DFT results

Rb2LiCrBr6(10-10) surface (space group P-3m1), 12.6 Å thick film by hybrid DFT (HSE06) → electron affinity χ 3.37 eV
gallium monoxide(100) surface (space group Immm), 9.8 Å thick film by HISS → theoretical smallest direct gap 2.444 eV
Ba2As, film with its surfaces parallel to the (100) planes, ca. 10 Å thick, outermost barium exchanged for lanthanum by DFT (r2SCAN) → density of states within about 0.2 eV of the Fermi energy 0.447 states/eV per atom
Ag2CdGeSe2Te2 (space group Fmm2) by hybrid DFT (HSE06) → theoretical maximum bandgap in the neighbourhood of the Fermi energy 0.496 eV, theoretical energy separation between the highest filled and lowest empty states 0.496 eV
La3Rh2In3 (space group P-1), neutral Rh vacancy, 32-atom cell by hybrid DFT (HSE06) → density of states within about 0.4 eV of the Fermi energy 0.478 states/eV per atom
PdCu4 (space group C2/m) by optPBE-vdW → density of states within about 0.4 eV of the Fermi energy 0.318 states/eV per atom
Ta2Mo3S5Se5 (space group Cm), isolated sheet, 2-layer slab by rVV10 → cleavage energy 0.51 J m⁻²
Hf5Mo5Ge6 (space group P321), neutral point defect Mo_Hf (8-fold site), 32-atom cell, μ_i = μ_i(pure element) by DFT-PBEsol → E_f 0.85 eV
SrPd4In6 (space group I-42m), (100) surface, 10.5 Å film by r2SCAN+D3(BJ)-ATM → surface energy γ 1.31 J m⁻²
TiIrCoGe (space group I-4m2), neutral point defect Ti_Ge, 32-atom supercell by DFT (r2SCAN) → mean radial shift ⟨Δr⟩ of the defect's first neighbours (negative if inward) 0.013 angstrom, maximum atomic displacement in the host lattice 0.088 angstrom
triclinic copper tungstate, point defect Ta_W, 1 of 4 replaced by DFT (r2SCAN) (remark: not the ground state) → length of lattice vector a 4.712 angstrom, cell parameter along the b axis 4.905 angstrom, cell parameter along the c axis 5.857 angstrom, doped-site bond distance d_avg, averaged over the 6 nearest neighbours 2.005 angstrom, relative change in volume per atom 0.117 %
La4AsPSe2 (space group C2) by PET-OMAD-S (machine-learned potential) → modulus of rigidity (Hill average) 20.91 GPa, E_VRH 57.00 GPa, frequency of the highest optical mode at Γ in the computed cell 221.9 cm^-1, energy relative to the composition-weighted average of La2AsSe and La2PSe in their C2/c forms 0.981 meV atom⁻¹, Poisson's ratio (Voigt–Reuss–Hill average) 0.363, polycrystalline longitudinal sound velocity 3.983 km/s
ordered Nb2Te2.5S0.5 (space group Cm) by DFT-PBEsol → density 7.213 g/cc, mean NN distance 2.662 angstrom, length of lattice vector a 15.28 angstrom, cell parameter along the b axis 3.518 angstrom, cell parameter along the c axis 10.31 angstrom, conventional unit cell angle β 120.1 deg
BiTe2 (space group C2/m), neutral point defect V_Te (site 1 of 4), 36-atom host supercell, Te-rich regime by MACE-MPA-0+D3(BJ) (machine-learned potential) → E_f 1.45 eV
Fe4Pd3Ni (space group C2/m) by DFT-PBEsol → net magnetic moment μ 1.61 μB per atom
Mn3Pd7(100) surface (space group C2/m), 20.3 Å thick film by DFT (LDA) (remark: not the ground state; doubtful: it includes the strain energy of another functional's geometry) → surface energy γ 2.22 J m⁻²